Relaxed structures from a DFT study of interstitial C near the interface of SiO2 on 4H-SiC(11-20)

They can include metastable forms and reference structures, such as a clean host or a free molecule. Learned potentials proposed many of the starting structures, and made any amorphous part.

A periodic cell (C81H4O57Si106, charge +2), relaxed in r2SCAN:
248
Lattice="10.6618 0 0 0 10.0772 0 0.455 0.5969 26.1351" pbc="T T T"
C 4.434 7.074 0.462
Si 2.771 0.184 0.61
C 2.817 2.091 0.586
C 8.09 2.077 0.558
Si 4.541 5.173 0.637
Si 8.189 0.239 0.787
Si 1.015 2.661 0.762
Si 6.311 2.689 0.793
C 0.92 4.553 0.756
C 6.321 4.58 0.775
Si 9.891 5.346 0.75
C 10.007 7.218 0.76
C 1.047 9.533 0.775
Si 1.123 7.686 0.895
C 6.77 8.1 1.331
C 6.585 9.419 1.322
Si 3.676 2.709 2.187
Si 9.027 2.75 2.167
C 3.685 4.594 2.203
Si 3.743 7.733 2.188
C 3.664 9.635 2.188
Si 0.164 0.218 2.269
C 0.128 2.093 2.273
C 5.449 2.079 2.313
C 9.012 4.649 2.252
Si 1.903 5.187 2.269
Si 7.232 5.232 2.258
C 2.001 7.061 2.34
C 7.286 7.18 2.274
Si 9.149 7.821 2.295
C 9.063 9.689 2.297
Si 5.354 0.247 2.397
C 2.801 2.093 3.746
C 8.142 2.123 3.743
C 4.628 7.135 3.739
Si 2.797 0.201 3.781
Si 8.168 0.241 3.83
Si 1.019 2.716 3.813
Si 6.367 2.736 3.825
C 1.026 4.596 3.809
C 6.362 4.63 3.799
Si 4.58 5.231 3.769
Si 9.917 5.23 3.811
C 9.945 7.133 3.814
Si 1.075 7.746 3.834
C 1.046 9.635 3.791
C 6.387 9.648 3.822
Si 6.37 7.776 3.895
C 0.144 2.091 5.339
C 5.477 2.106 5.342
Si 3.692 2.723 5.313
Si 9.035 2.727 5.327
C 3.702 4.611 5.306
C 9.033 4.612 5.334
Si 1.925 5.232 5.347
C 1.944 7.128 5.35
Si 3.713 7.756 5.318
C 3.706 9.648 5.305
C 9.04 9.654 5.338
Si 0.158 0.202 5.35
Si 5.462 0.226 5.383
Si 7.26 5.234 5.354
C 7.284 7.13 5.353
Si 9.056 7.766 5.36
C 2.813 2.096 6.845
C 4.604 7.134 6.839
Si 2.813 0.203 6.871
Si 8.153 0.208 6.888
C 8.143 2.099 6.856
Si 1.035 2.719 6.889
Si 6.369 2.725 6.895
C 1.042 4.607 6.875
C 6.37 4.61 6.873
Si 4.594 5.237 6.866
Si 9.93 5.239 6.883
C 9.939 7.136 6.873
Si 1.052 7.758 6.892
Si 6.374 7.759 6.895
C 1.042 9.646 6.871
C 6.376 9.646 6.87
Si 0.151 0.204 8.425
Si 5.475 0.205 8.426
C 0.147 2.097 8.421
C 5.477 2.096 8.415
Si 3.699 2.719 8.401
Si 9.035 2.723 8.416
C 3.709 4.607 8.394
C 9.041 4.609 8.403
Si 1.935 5.237 8.423
Si 7.267 5.239 8.421
C 1.941 7.133 8.407
C 7.274 7.133 8.402
Si 3.713 7.756 8.396
Si 9.048 7.761 8.42
C 3.705 9.645 8.392
C 9.037 9.649 8.406
C 2.808 2.089 9.919
C 8.141 2.096 9.942
C 6.38 4.606 9.946
Si 4.605 5.234 9.945
Si 9.938 5.239 9.947
C 4.613 7.128 9.907
C 9.945 7.134 9.937
Si 6.386 7.758 9.945
C 6.369 9.647 9.942
Si 2.81 10.274 9.946
Si 1.034 2.72 9.978
Si 6.366 2.719 9.969
C 1.05 4.607 9.953
Si 1.054 7.76 9.954
C 1.035 9.651 9.951
Si 8.145 10.279 9.954
Si 3.725 7.742 11.448
C 5.465 2.096 11.501
C 10.795 2.11 11.531
Si 3.689 2.71 11.46
Si 9.026 2.722 11.489
C 3.717 4.592 11.471
C 9.056 4.609 11.47
Si 1.951 5.239 11.498
Si 7.28 5.237 11.487
C 1.951 7.133 11.469
C 7.303 7.133 11.456
Si 9.073 7.765 11.486
C 3.7 9.632 11.471
C 9.03 9.651 11.477
Si 5.462 10.283 11.488
Si 10.803 10.289 11.506
C 2.757 2.063 12.933
C 4.675 7.064 12.907
C 8.107 2.076 13.011
C 6.401 4.599 13.033
Si 4.62 5.188 13.021
Si 9.973 5.26 12.993
C 9.976 7.143 13.02
Si 1.094 7.772 13.026
Si 6.407 7.768 12.972
C 1.02 9.649 13.033
C 6.329 9.659 13.008
Si 2.786 10.262 13.013
Si 8.106 10.257 13.017
Si 6.354 2.717 13.063
Si 1.04 2.754 13.093
C 1.102 4.649 13.063
Si 3.881 7.706 14.408
Si 3.588 2.622 14.462
Si 8.994 2.76 14.462
C 9.06 4.638 14.495
Si 7.312 5.328 14.514
C 2.099 7.23 14.528
C 7.286 7.187 14.509
C 3.745 9.548 14.495
C 9.009 9.585 14.494
Si 10.719 10.242 14.546
C 5.377 2.067 14.588
C 10.739 2.061 14.619
C 3.746 4.527 14.599
Si 2.014 5.353 14.617
Si 9.045 7.73 14.552
Si 5.47 10.25 14.607
H 8.516 9.961 15.399
H 2.881 2.111 15.652
O 4.78 7.281 15.741
O 0.982 5.073 15.841
O 3.079 9.501 15.816
O 5.484 2.724 15.898
O 6.459 5.034 15.874
Si 10.038 5.337 15.94
O 9.725 6.948 15.873
O 0.582 9.474 15.891
O 6.22 9.487 15.856
O 0.338 2.449 16.032
O 8.447 2.372 15.974
Si 5.009 4.319 15.997
Si 6.315 7.839 15.977
Si 1.811 8.419 15.957
Si 9.672 2.829 16.967
O 9.614 4.449 17.243
O 1.726 7.557 17.307
O 4.373 4.654 17.432
O 6.971 7.492 17.421
O 9.617 2.077 18.362
Si 1.836 7.746 18.897
Si 7.218 8.117 18.901
Si 4.573 4.205 18.957
O 8.702 8.783 18.983
O 3.429 7.95 19.147
O 5.943 9.101 19.147
O 3.997 2.728 19.168
O 6.142 4.193 19.329
O 0.764 8.912 19.277
O 3.68 10.358 19.615
O 1.474 6.436 19.79
Si 4.47 8.991 19.802
Si 9.306 2.045 19.937
O 3.794 5.196 19.946
Si 9.971 9.156 19.942
O 7.169 7.043 20.106
Si 3.278 1.706 20.158
O 1.691 1.979 20.184
O 7.753 2.33 20.267
O 9.757 0.593 20.435
Si 6.879 3.625 20.648
O 10.143 3.141 20.778
Si 2.486 5.634 20.771
Si 0.991 2.933 21.283
O 7.747 4.814 21.291
O 9.994 8.32 21.331
O 1.715 4.37 21.404
O 4.641 8.599 21.366
Si 7.218 6.31 21.536
O 3.682 1.822 21.724
O 5.804 3.27 21.793
O 3.054 6.543 21.997
O 5.74 6.374 22.231
Si 4.43 7.324 22.32
Si 4.964 2.183 22.601
O 8.269 6.933 22.597
Si 9.13 8.285 22.671
O 5.853 0.854 22.805
O 1.045 2.23 22.769
O 8.115 9.546 22.79
Si 7.133 10.478 23.642
O 4.302 7.9 23.844
O 4.51 2.764 24.043
O 9.958 3.545 24.025
O 10.109 8.294 23.978
O 7.915 1.75 24.101
Si 0.841 3.043 24.141
O 2.192 3.969 24.326
O 7.559 4.325 24.423
Si 8.586 3.071 24.738
O 6.491 9.604 24.89
O 7.257 7.106 25.006
Si 3.619 3.61 25.075
Si 3.747 8.368 25.259
Si 7.748 5.602 25.402
Si 10.254 8.964 25.423
O 3.794 10.005 25.449
O 4.323 5.035 25.464
O 9.352 5.639 25.633
O 2.282 7.779 25.62
O 0.85 10.023 25.583
O 8.995 9.978 25.642
O 0.75 2.449 25.66
H 5.996 2.746 25.798
Si 6.435 8.261 25.761
H 1.897 5.53 26.01

A periodic cell (C81H4O57Si106, charge +1, net moment 1 μB), relaxed in r2SCAN:
248
Lattice="10.6618 0 0 0 10.0772 0 0.455 0.5969 26.1351" pbc="T T T"
C 4.444 7.063 0.455
Si 2.785 0.174 0.631
C 2.82 2.085 0.597
C 8.086 2.068 0.565
Si 4.543 5.171 0.639
Si 9.88 5.348 0.747
Si 8.131 0.214 0.782
Si 1.018 2.656 0.775
Si 6.31 2.683 0.81
C 0.913 4.549 0.756
C 6.321 4.575 0.784
C 10.003 7.219 0.759
C 1.053 9.531 0.782
Si 1.121 7.684 0.899
C 6.773 8.071 1.211
C 6.539 9.444 1.232
Si 3.687 2.7 2.197
Si 9.018 2.746 2.165
C 3.684 4.588 2.207
Si 3.753 7.734 2.184
C 3.681 9.635 2.203
Si 0.146 0.212 2.269
C 0.124 2.091 2.28
C 5.454 2.069 2.328
C 9.005 4.651 2.252
Si 1.903 5.186 2.269
Si 7.226 5.26 2.26
C 2.002 7.06 2.344
C 7.255 7.217 2.276
Si 9.114 7.823 2.289
C 9.047 9.691 2.293
Si 5.413 0.214 2.406
C 8.138 2.123 3.749
C 4.627 7.137 3.745
Si 2.804 0.195 3.781
Si 8.144 0.234 3.831
C 2.799 2.09 3.754
Si 1.018 2.714 3.814
Si 6.362 2.736 3.828
C 1.021 4.595 3.812
C 6.36 4.633 3.804
Si 4.58 5.236 3.769
Si 9.91 5.233 3.806
C 9.935 7.135 3.81
Si 1.067 7.747 3.83
C 1.043 9.636 3.793
Si 6.379 7.791 3.881
C 6.365 9.661 3.89
Si 0.152 0.201 5.347
C 0.14 2.091 5.344
Si 3.692 2.722 5.316
Si 9.03 2.727 5.324
C 3.698 4.612 5.311
C 9.029 4.613 5.337
Si 1.922 5.235 5.344
Si 3.712 7.76 5.314
C 3.701 9.65 5.321
C 9.036 9.656 5.344
Si 5.468 0.22 5.399
C 5.473 2.11 5.356
Si 7.254 5.242 5.353
C 1.938 7.13 5.352
C 7.276 7.134 5.36
Si 9.046 7.767 5.357
C 4.601 7.136 6.844
Si 2.809 0.203 6.872
Si 8.145 0.208 6.89
C 2.808 2.097 6.852
C 8.139 2.101 6.862
Si 1.032 2.72 6.888
Si 6.363 2.728 6.896
C 1.038 4.608 6.878
C 6.367 4.613 6.879
Si 4.591 5.24 6.864
Si 9.926 5.241 6.879
C 9.935 7.137 6.876
Si 1.048 7.76 6.889
Si 6.374 7.763 6.894
C 1.037 9.648 6.877
C 6.369 9.651 6.902
Si 0.146 0.205 8.425
Si 5.476 0.205 8.435
C 5.474 2.099 8.424
C 10.805 2.099 8.426
Si 3.696 2.72 8.402
Si 9.03 2.724 8.414
C 3.706 4.609 8.399
C 9.038 4.612 8.406
Si 1.932 5.24 8.42
Si 7.263 5.242 8.42
C 1.938 7.135 8.411
C 7.27 7.136 8.41
Si 3.711 7.759 8.394
Si 9.044 7.763 8.418
C 3.701 9.647 8.402
C 9.034 9.651 8.414
C 2.804 2.091 9.925
C 8.137 2.099 9.947
Si 4.602 5.237 9.944
Si 9.935 5.242 9.944
C 4.61 7.13 9.912
C 9.943 7.136 9.941
Si 6.384 7.761 9.946
Si 2.807 10.276 9.947
Si 1.031 2.722 9.977
Si 6.361 2.721 9.97
C 1.047 4.609 9.956
C 6.378 4.609 9.951
Si 1.051 7.763 9.952
C 6.365 9.65 9.957
C 1.031 9.654 9.957
Si 8.141 10.281 9.955
Si 3.723 7.745 11.447
C 5.462 2.099 11.507
C 10.792 2.113 11.536
Si 3.686 2.713 11.461
Si 9.022 2.724 11.488
C 3.715 4.594 11.475
C 9.054 4.611 11.473
Si 1.949 5.241 11.496
Si 7.277 5.24 11.486
C 1.949 7.135 11.471
C 7.302 7.136 11.461
Si 9.071 7.768 11.484
C 3.697 9.635 11.477
C 9.027 9.654 11.482
Si 5.461 10.285 11.492
Si 10.801 10.291 11.506
C 2.753 2.067 12.938
C 4.674 7.067 12.909
C 8.104 2.079 13.014
C 6.399 4.602 13.036
Si 4.619 5.191 13.021
Si 9.972 5.263 12.991
C 9.975 7.146 13.022
Si 1.093 7.775 13.024
Si 6.406 7.772 12.972
C 1.018 9.652 13.036
C 6.327 9.662 13.016
Si 2.784 10.265 13.014
Si 8.104 10.26 13.018
Si 6.351 2.72 13.064
Si 1.037 2.756 13.094
C 1.101 4.652 13.065
Si 3.88 7.71 14.407
Si 3.587 2.625 14.463
Si 8.991 2.763 14.462
C 9.059 4.642 14.495
Si 7.311 5.332 14.513
C 2.099 7.233 14.527
C 7.286 7.19 14.51
C 3.743 9.552 14.497
C 9.008 9.588 14.497
Si 10.718 10.244 14.548
C 5.375 2.07 14.59
C 10.735 2.064 14.623
C 3.745 4.53 14.602
Si 2.013 5.356 14.615
Si 9.044 7.733 14.551
Si 5.468 10.253 14.607
H 8.514 9.962 15.403
H 2.882 2.116 15.656
O 4.78 7.286 15.742
O 0.981 5.076 15.84
O 3.077 9.503 15.819
O 5.483 2.727 15.902
O 6.46 5.037 15.874
Si 10.037 5.341 15.937
O 9.724 6.952 15.873
O 0.58 9.475 15.894
O 6.217 9.493 15.86
O 8.442 2.379 15.975
O 0.332 2.452 16.038
Si 5.009 4.323 15.997
Si 6.316 7.844 15.975
Si 1.81 8.42 15.955
Si 9.664 2.836 16.969
O 9.611 4.457 17.242
O 1.731 7.55 17.3
O 4.378 4.66 17.433
O 6.98 7.499 17.415
O 9.599 2.09 18.365
Si 1.848 7.748 18.889
Si 7.228 8.114 18.899
Si 4.579 4.211 18.959
O 8.714 8.774 18.989
O 3.439 7.966 19.13
O 5.957 9.102 19.149
O 3.961 2.753 19.173
O 6.149 4.164 19.322
O 0.777 8.916 19.257
O 3.711 10.374 19.595
O 1.49 6.436 19.779
Si 4.48 8.998 19.8
Si 9.308 2.049 19.946
O 3.824 5.226 19.939
Si 9.99 9.155 19.94
O 7.165 7.024 20.084
Si 3.28 1.705 20.164
O 1.688 1.948 20.195
O 7.759 2.328 20.292
O 9.769 0.594 20.42
Si 6.875 3.622 20.66
O 10.156 3.144 20.776
Si 2.503 5.635 20.763
Si 1.001 2.923 21.288
O 7.74 4.817 21.292
O 10.045 8.326 21.326
O 1.744 4.354 21.374
O 4.632 8.606 21.361
Si 7.219 6.319 21.531
O 3.689 1.812 21.725
O 5.785 3.281 21.791
O 3.054 6.545 21.989
O 5.741 6.393 22.219
Si 4.426 7.334 22.328
Si 4.971 2.176 22.609
O 8.292 6.953 22.552
Si 9.157 8.299 22.658
O 8.157 9.573 22.729
O 5.876 0.857 22.773
O 1.051 2.23 22.771
Si 7.148 10.45 23.619
O 4.27 7.905 23.837
O 4.508 2.748 24.047
O 9.956 3.516 24.033
O 10.115 8.296 23.975
O 7.911 1.724 24.107
Si 0.843 3.032 24.156
O 2.198 3.954 24.327
O 7.56 4.281 24.423
Si 8.587 3.036 24.761
O 6.502 9.504 24.783
O 7.169 6.998 24.895
Si 3.624 3.596 25.089
Si 3.76 8.364 25.277
Si 7.73 5.565 25.394
Si 10.261 8.97 25.425
O 4.325 5.023 25.466
O 3.807 10.004 25.462
O 9.336 5.643 25.629
O 2.288 7.779 25.628
O 0.87 10.015 25.579
O 9.017 9.992 25.623
O 0.757 2.44 25.67
Si 6.485 8.201 25.726
H 5.991 2.751 25.814
H 1.895 5.526 26.013

A periodic cell (C81H4O57Si106, charge +1, net moment 1 μB), relaxed in r2SCAN:
248
Lattice="10.6618 0 0 0 10.0772 0 0.455 0.5969 26.1351" pbc="T T T"
C 8.153 2.163 0.531
Si 6.241 7.348 0.535
C 2.827 2.044 0.598
Si 2.805 0.129 0.65
Si 8.183 0.312 0.728
Si 4.526 5.096 0.726
C 4.453 6.974 0.661
C 10.015 7.204 0.714
Si 1.018 2.62 0.764
Si 6.329 2.667 0.81
C 0.924 4.516 0.767
C 6.315 4.534 0.823
Si 9.905 5.331 0.77
C 1.069 9.504 0.764
C 6.348 9.996 0.789
Si 1.136 7.657 0.89
C 7.209 7.122 2.144
Si 0.119 0.172 2.244
Si 3.668 2.66 2.219
Si 9.033 2.754 2.168
Si 9.007 7.773 2.203
C 3.67 9.596 2.227
C 8.988 9.669 2.236
Si 5.399 0.215 2.348
C 0.118 2.057 2.268
C 5.438 2.074 2.329
C 3.651 4.53 2.257
C 9.015 4.637 2.272
Si 1.883 5.154 2.293
Si 7.229 5.209 2.306
Si 3.691 7.685 2.267
C 1.949 7.027 2.369
C 8.123 2.102 3.731
Si 2.776 0.158 3.784
Si 8.117 0.208 3.79
C 2.775 2.048 3.762
Si 0.999 2.681 3.813
Si 6.343 2.711 3.831
C 0.995 4.564 3.823
C 6.337 4.594 3.824
Si 4.557 5.195 3.798
Si 9.891 5.226 3.818
C 4.586 7.093 3.78
C 9.875 7.127 3.767
Si 1.005 7.718 3.829
Si 6.346 7.735 3.757
C 1.006 9.606 3.778
C 6.346 9.621 3.799
Si 0.118 0.174 5.333
Si 5.449 0.174 5.347
C 0.115 2.064 5.338
C 5.452 2.069 5.345
Si 3.67 2.685 5.319
Si 9.007 2.704 5.315
C 3.67 4.575 5.327
C 9.004 4.591 5.338
C 1.898 7.102 5.348
C 7.234 7.115 5.298
Si 3.678 7.725 5.325
Si 9.004 7.744 5.322
C 3.674 9.615 5.316
C 9.001 9.634 5.315
Si 1.895 5.206 5.351
Si 7.23 5.223 5.353
C 4.569 7.106 6.849
Si 2.782 0.173 6.864
Si 8.116 0.182 6.866
C 2.781 2.067 6.851
C 8.114 2.076 6.851
Si 1.005 2.693 6.883
Si 6.338 2.698 6.885
C 1.009 4.581 6.881
C 6.341 4.587 6.877
Si 4.565 5.211 6.871
Si 9.897 5.219 6.876
C 9.896 7.115 6.854
Si 1.012 7.733 6.882
Si 6.343 7.735 6.854
C 1.006 9.622 6.865
C 6.341 9.622 6.866
C 5.447 2.072 8.414
C 10.777 2.074 8.421
Si 3.669 2.693 8.398
Si 9.003 2.7 8.405
C 3.677 4.582 8.402
C 9.01 4.588 8.402
Si 1.903 5.215 8.42
Si 7.235 5.218 8.413
C 1.905 7.111 8.405
C 7.238 7.112 8.384
Si 3.681 7.732 8.392
Si 9.012 7.739 8.4
C 3.673 9.62 8.394
C 9.003 9.627 8.396
Si 5.448 10.254 8.409
Si 10.778 10.257 8.413
C 2.776 2.067 9.921
C 8.109 2.075 9.938
C 6.349 4.586 9.947
Si 4.574 5.213 9.943
Si 9.906 5.219 9.938
C 4.58 7.106 9.909
C 9.911 7.114 9.928
Si 1.02 7.739 9.945
Si 6.355 7.737 9.928
C 1.002 9.631 9.948
C 6.336 9.626 9.938
Si 2.779 10.252 9.938
Si 8.113 10.257 9.939
Si 1.003 2.699 9.972
Si 6.334 2.698 9.96
C 1.018 4.586 9.955
Si 3.694 7.723 11.442
C 5.434 2.077 11.499
C 10.763 2.091 11.531
Si 3.658 2.69 11.456
Si 8.994 2.702 11.479
C 3.686 4.572 11.474
C 9.025 4.59 11.468
Si 1.92 5.219 11.494
Si 7.248 5.218 11.48
C 1.919 7.114 11.468
C 7.271 7.115 11.45
Si 9.041 7.746 11.473
C 3.668 9.613 11.469
C 8.998 9.632 11.47
Si 5.433 10.262 11.477
Si 10.772 10.269 11.497
C 2.725 2.046 12.934
C 4.644 7.046 12.907
C 8.075 2.059 13.006
C 6.37 4.582 13.033
Si 4.589 5.17 13.019
Si 9.942 5.243 12.985
C 9.945 7.126 13.014
Si 1.064 7.755 13.021
Si 6.377 7.751 12.964
C 0.989 9.632 13.03
C 6.299 9.642 13.004
Si 2.756 10.245 13.005
Si 8.077 10.239 13.006
Si 1.008 2.736 13.089
Si 6.322 2.7 13.056
C 1.072 4.632 13.064
Si 3.852 7.691 14.404
Si 3.557 2.607 14.46
Si 8.961 2.744 14.454
C 9.03 4.624 14.49
Si 7.281 5.314 14.509
C 2.07 7.216 14.53
C 7.255 7.174 14.51
Si 9.014 7.715 14.543
C 3.717 9.534 14.487
C 8.98 9.57 14.488
Si 10.69 10.224 14.542
C 10.705 2.044 14.618
C 5.346 2.054 14.584
C 3.716 4.512 14.604
Si 1.983 5.338 14.614
Si 5.441 10.237 14.595
H 8.484 9.944 15.391
H 2.854 2.098 15.653
O 4.75 7.274 15.742
O 0.951 5.062 15.842
O 3.05 9.495 15.809
O 5.458 2.71 15.897
O 6.431 5.022 15.874
Si 10.006 5.325 15.931
O 9.695 6.936 15.868
O 0.551 9.456 15.891
O 6.189 9.481 15.851
O 0.299 2.436 16.034
O 8.41 2.361 15.966
Si 4.982 4.304 15.998
Si 6.285 7.834 15.976
Si 1.788 8.409 15.956
Si 9.63 2.824 16.959
O 9.577 4.443 17.236
O 1.736 7.562 17.319
O 4.362 4.644 17.44
O 6.931 7.512 17.435
O 9.557 2.084 18.36
Si 1.834 7.778 18.907
Si 7.199 8.164 18.901
O 8.681 8.844 18.942
Si 4.6 4.237 18.973
O 4.126 2.723 19.203
O 3.425 7.982 19.182
O 0.752 8.948 19.248
O 5.921 9.141 19.17
O 6.174 4.314 19.335
O 3.649 10.379 19.674
O 1.468 6.48 19.813
Si 9.291 2.079 19.944
O 3.756 5.188 19.947
Si 4.459 9.022 19.854
Si 9.955 9.184 19.91
O 7.19 7.116 20.126
Si 3.317 1.757 20.183
O 1.742 2.09 20.165
O 7.75 2.413 20.311
O 9.754 0.621 20.423
Si 6.901 3.74 20.662
O 10.156 3.174 20.751
Si 2.481 5.678 20.797
Si 0.997 2.988 21.284
O 7.796 4.91 21.309
O 9.969 8.295 21.267
O 1.684 4.438 21.447
O 4.645 8.637 21.418
Si 7.216 6.392 21.564
O 3.709 1.886 21.75
O 5.772 3.44 21.775
O 3.062 6.589 22.011
O 5.722 6.377 22.201
Si 4.442 7.352 22.377
O 6.008 1.022 22.635
Si 5.009 2.293 22.58
Si 9.156 8.363 22.643
O 1.04 2.252 22.749
O 8.176 7.09 22.664
O 8.272 9.727 22.667
Si 7.318 0.646 23.452
O 4.38 7.867 23.91
O 10.146 8.343 23.927
O 8.086 1.938 23.991
O 10.06 3.702 24.014
O 4.587 2.756 24.066
Si 0.89 3.071 24.132
O 2.27 3.936 24.316
O 7.588 4.438 24.405
Si 8.685 3.246 24.746
O 6.654 9.776 24.665
Si 3.666 3.571 25.114
O 7.36 7.211 25.344
Si 3.909 8.292 25.372
Si 10.287 8.974 25.398
O 4.336 5.006 25.514
Si 7.753 5.641 25.485
O 3.933 9.942 25.535
O 0.932 9.975 25.542
O 0.764 2.434 25.628
O 9.083 10.055 25.596
O 9.365 5.571 25.674
O 2.404 7.745 25.679
H 6.043 2.764 25.78
C 6.634 9.684 25.936
H 1.91 5.504 26.03

A periodic cell (C81H4O57Si106, charge -1, net moment 1 μB), relaxed in r2SCAN:
248
Lattice="10.6618 0 0 0 10.0772 0 0.455 0.5969 26.1351" pbc="T T T"
C 8.191 2.183 0.524
Si 6.237 7.406 0.477
C 2.832 2.035 0.611
Si 2.815 0.116 0.66
C 6.291 0.076 0.742
Si 8.076 0.316 0.738
Si 4.549 5.076 0.741
C 4.451 6.936 0.68
C 10.01 7.207 0.725
Si 6.309 2.515 0.781
Si 1.025 2.611 0.774
C 0.915 4.509 0.772
Si 9.891 5.335 0.776
C 1.07 9.502 0.776
C 6.313 4.47 0.853
Si 1.132 7.655 0.889
Si 9.025 2.758 2.139
C 7.201 7.11 2.141
Si 0.098 0.163 2.239
Si 3.68 2.653 2.231
Si 8.985 7.78 2.2
C 3.667 9.582 2.237
C 8.986 9.665 2.24
Si 5.427 0.21 2.286
C 0.116 2.051 2.275
C 3.641 4.518 2.27
C 9.014 4.639 2.285
Si 1.883 5.151 2.29
Si 7.216 5.202 2.293
Si 3.695 7.675 2.254
C 5.422 2.079 2.372
C 1.943 7.021 2.377
C 8.119 2.101 3.73
Si 6.347 7.737 3.734
Si 2.779 0.145 3.77
Si 8.101 0.2 3.771
C 2.767 2.039 3.775
Si 0.996 2.674 3.808
Si 6.337 2.715 3.823
C 0.991 4.559 3.831
C 6.338 4.596 3.84
Si 4.558 5.19 3.79
Si 9.886 5.227 3.812
C 4.583 7.086 3.787
C 9.871 7.126 3.778
Si 0.998 7.717 3.822
C 1.003 9.603 3.786
C 6.334 9.617 3.811
Si 0.113 0.169 5.322
Si 5.452 0.167 5.33
C 0.109 2.061 5.345
Si 3.67 2.677 5.31
Si 8.999 2.699 5.298
C 3.668 4.57 5.334
C 9.001 4.588 5.346
Si 1.894 5.203 5.342
Si 7.228 5.226 5.345
C 7.231 7.116 5.306
Si 3.679 7.723 5.313
Si 8.998 7.745 5.313
C 3.671 9.61 5.324
C 8.996 9.634 5.322
C 5.45 2.065 5.357
C 1.896 7.099 5.354
Si 6.342 7.735 6.843
Si 2.781 0.169 6.853
Si 8.111 0.179 6.855
C 2.778 2.064 6.858
C 8.111 2.074 6.856
Si 1.001 2.689 6.874
Si 6.334 2.695 6.877
C 1.006 4.578 6.886
C 6.339 4.585 6.884
Si 4.563 5.208 6.862
Si 9.893 5.216 6.867
C 4.567 7.103 6.854
C 9.894 7.113 6.861
Si 1.01 7.731 6.872
C 1.004 9.619 6.87
C 6.336 9.621 6.876
C 5.444 2.071 8.422
C 10.773 2.071 8.425
Si 3.666 2.69 8.39
Si 8.998 2.697 8.395
C 3.675 4.579 8.406
C 9.008 4.586 8.407
Si 1.901 5.212 8.411
Si 7.232 5.217 8.405
C 1.904 7.109 8.41
C 7.236 7.11 8.39
Si 3.681 7.73 8.383
Si 9.01 7.737 8.392
C 3.67 9.618 8.399
C 9 9.626 8.401
Si 5.447 10.252 8.402
Si 10.776 10.255 8.404
C 2.773 2.066 9.925
C 8.106 2.074 9.942
Si 4.571 5.211 9.935
Si 9.904 5.217 9.931
C 4.579 7.105 9.913
C 9.909 7.113 9.932
Si 1.019 7.738 9.938
Si 6.354 7.736 9.921
C 6.334 9.625 9.944
Si 2.778 10.25 9.931
Si 8.111 10.255 9.933
Si 1 2.697 9.964
Si 6.33 2.696 9.954
C 1.016 4.585 9.958
C 6.348 4.585 9.951
C 1 9.629 9.951
Si 3.694 7.722 11.437
C 5.431 2.076 11.503
C 10.76 2.09 11.534
Si 3.655 2.689 11.451
Si 8.991 2.701 11.474
C 3.684 4.571 11.477
C 9.024 4.589 11.47
Si 1.918 5.218 11.488
Si 7.246 5.218 11.475
C 1.918 7.113 11.47
C 7.27 7.114 11.454
Si 9.04 7.745 11.467
C 3.667 9.613 11.472
C 8.996 9.632 11.473
Si 5.432 10.261 11.472
Si 10.771 10.268 11.491
C 2.723 2.046 12.936
C 4.643 7.046 12.909
C 8.072 2.059 13.009
C 6.369 4.583 13.034
Si 4.588 5.17 13.014
Si 9.941 5.243 12.98
C 9.945 7.126 13.015
Si 1.064 7.755 13.018
Si 6.377 7.751 12.962
C 0.988 9.632 13.031
C 6.298 9.642 13.005
Si 2.755 10.244 13.002
Si 8.076 10.239 13.003
Si 1.005 2.735 13.085
Si 6.319 2.7 13.053
C 1.071 4.632 13.065
Si 3.853 7.693 14.404
Si 3.556 2.608 14.457
Si 8.96 2.745 14.453
C 9.028 4.625 14.489
Si 7.279 5.315 14.506
C 2.07 7.217 14.532
C 7.254 7.175 14.511
Si 9.014 7.715 14.539
C 3.715 9.535 14.486
C 8.979 9.57 14.488
Si 10.69 10.224 14.539
C 10.703 2.045 14.618
C 5.344 2.054 14.582
C 3.715 4.512 14.603
Si 1.983 5.338 14.61
Si 5.439 10.237 14.59
H 8.485 9.943 15.393
H 2.858 2.102 15.655
O 4.753 7.28 15.744
O 0.951 5.063 15.839
O 3.049 9.497 15.809
O 6.188 9.487 15.849
O 5.459 2.71 15.895
O 6.431 5.022 15.872
Si 10.006 5.326 15.926
O 9.695 6.937 15.866
O 0.552 9.458 15.889
O 0.297 2.438 16.035
O 8.409 2.365 15.968
Si 4.981 4.304 15.998
Si 6.289 7.84 15.98
Si 1.788 8.409 15.959
Si 9.629 2.827 16.964
O 9.576 4.449 17.232
O 1.732 7.564 17.32
O 4.358 4.646 17.434
O 6.944 7.523 17.431
O 9.559 2.096 18.364
Si 1.832 7.784 18.914
Si 7.204 8.162 18.913
Si 4.602 4.25 18.975
O 8.684 8.846 18.956
O 4.087 2.752 19.205
O 3.42 8 19.173
O 0.745 8.95 19.243
O 5.921 9.133 19.167
O 6.181 4.306 19.306
O 3.673 10.396 19.628
O 1.472 6.481 19.809
O 3.776 5.237 19.922
Si 4.459 9.031 19.86
Si 9.957 9.188 19.936
Si 9.295 2.094 19.956
O 7.189 7.1 20.114
Si 3.325 1.753 20.195
O 1.744 2.058 20.186
O 7.755 2.437 20.297
O 9.764 0.634 20.412
O 10.177 3.186 20.744
Si 6.888 3.751 20.662
Si 2.498 5.687 20.796
Si 1.011 2.979 21.301
O 7.786 4.918 21.302
O 9.991 8.309 21.287
O 1.724 4.423 21.415
O 4.625 8.654 21.42
Si 7.218 6.404 21.575
O 3.743 1.844 21.746
O 5.718 3.476 21.729
O 3.064 6.604 22.001
O 5.717 6.4 22.184
Si 4.44 7.372 22.4
O 6.108 1.089 22.567
Si 5.045 2.287 22.578
O 8.19 7.108 22.641
O 8.295 9.755 22.641
Si 9.156 8.395 22.669
O 1.05 2.26 22.759
Si 7.339 0.642 23.512
O 4.361 7.862 23.921
O 10.143 8.355 23.948
O 8.161 1.953 23.958
O 4.582 2.752 24.042
O 10.094 3.732 24.031
Si 0.905 3.08 24.155
O 2.294 3.929 24.317
O 7.613 4.431 24.396
O 6.601 9.84 24.631
Si 8.712 3.245 24.77
Si 3.691 3.559 25.131
O 7.287 7.144 25.307
Si 3.926 8.288 25.408
Si 10.263 9.001 25.426
O 4.335 5.002 25.521
Si 7.721 5.604 25.518
O 3.878 9.934 25.523
O 0.941 9.961 25.55
O 0.788 2.42 25.632
O 9.09 10.094 25.606
H 5.981 2.94 25.703
O 9.346 5.592 25.688
O 2.409 7.729 25.692
H 1.908 5.498 26.04
C 6.61 9.661 25.981
